Simulation summary

tetragonal Ca₂PtGa₁₀ in I4/mmm, No. 139
functional: DFT (r2SCAN)
real relative permittivity (n² − k²) at 633 nm: 5.4
imaginary relative permittivity (2nk) at 633 nm: 26

hexagonal KHgAs in P6₃/mmc, No. 194
functional: r²SCAN+rVV10
L*: 63
color coordinate a*: 0.00
b*: -11
C* value in CIELAB color space: 11